DFT results

Within DFT-r2SCAN, FeH2 [I4/mmm] is found to have a theoretical density of 5.16 g/cm³, an energy above the lowest-energy combination of other phases of 182 meV/atom and a cohesion energy of 2.93 eV/atom.

Within DFT-r2SCAN, Cs2Te [P42/mnm] is found to have a theoretical density of 2.97 g/cm³ and a cohesion energy of 2.33 eV/atom. In the lab, Cs2Te (Pnma) shows a density of 4.3 g/cm³ (pycnometric).

Within DFT-PBE, A15 GeNb3 [Pm-3n] is found to have a theoretical density of 8.48 g/cm³, an energy above the lowest-energy combination of other phases of 38 meV/atom, a cohesion energy of 6.46 eV/atom and a N(EF) of 1.75 per eV per atom. Experiment gives it a density of 8.47 g/cm³ (β-W type, X-ray density).

Cu4S5 [P63/mmc] was studied in DFT-r2SCAN, where its theoretical density equals 4.49 g/cm³, its energy above the lowest-energy combination of other phases equals 31 meV/atom, its cohesion energy equals 3.60 eV/atom and its N(EF) equals 0.35 per eV per atom.

GaPtTi [P63/mmc] was studied in r²SCAN+rVV10, where its theoretical density equals 11.45 g/cm³, its energy above the lowest-energy combination of other phases equals 12 meV/atom, its cohesion energy equals 5.59 eV/atom and its N(EF) equals 0.43 per eV per atom.

ordered TlI0.25Cl0.75 [R3m] was studied in r²SCAN+rVV10, where its theoretical density equals 6.52 g/cm³ and its cohesion energy equals 2.87 eV/atom.

F2V [P42/mnm] was studied in r²SCAN+U+rVV10, where its theoretical density equals 3.98 g/cm³ and its energy above the lowest-energy combination of other phases equals -142 meV/atom. Measurements on F2V (P42/mnm) find a density of 3960 kg/m³ (tetragonal).

BaO4SrZr [I4mm] was studied in DFT-r2SCAN, where its theoretical density equals 5.56 g/cm³, its energy above the lowest-energy combination of other phases equals 48 meV/atom and its cohesion energy equals 6.35 eV/atom.